Computed values

We ran r²SCAN on an O atom (bonded to 1 Ga and 3 Zn; 3.54 Å from the defect) at interstitial H (charge -1; as a hydroxyl; nearest metals Zn at 2.4 Å, In at 2.5 Å, Zn at 2.6 Å, Zn at 3.0 Å and In at 3.0 Å) in a-InGaZnO (In:Ga:Zn = 2:1:2) (remark: such values missed their lab check; a learned potential made the glass; it may ionize in a larger cell; metals trap two of the electrons, and in HSE06 such forms are almost never as stable as charge +1; includes a lasting rearrangement of the glass; the sign means little, as η is near 1) and found that its ¹⁷O QCC (C_Q) is 3.17 MHz and its EFG tensor asymmetry is 0.93.
When ZrO₂ in the polar orthorhombic Pca2_1 structure with Sc replacing 6.25% of the cations and O vacancies on 1.56% (compensating) and 3.12% (uncompensated) of the O sites (zero stress, single Zr₃₀Sc₂O₆₁ SQS cell, homogeneous polarization switching with polar and spacer layers interchanged) is calculated with PBEsol (remark: not checked against measurements), the total energy change on polarization reversal with the dopant configuration frozen is 17.0 meV per formula unit and the P_s = ΔP/2 along the c axis is 53.6 μC/cm2.